Computed values

| Formula | System | Theory | Remark | Harmonic vibrational frequency [cm⁻¹] | Harmonic frequency ω of the deuterated analog (D for H) [cm⁻¹] |
|---|---|---|---|---|---|
| bare Si(001) slab with the (2×1) reconstruction | band of the wag of SiH2 bonded to Si (mixed with the wag of H bonded to two Si; one mode per cell) at the reacting site after the step Si2H6(g) → Si2H5* + H* (at the two atoms of one dimer (bare Si and bare Ge)), cell area 2.4 nm² | r2SCAN+rVV10 | the product may have lower forms | 808 | 595 |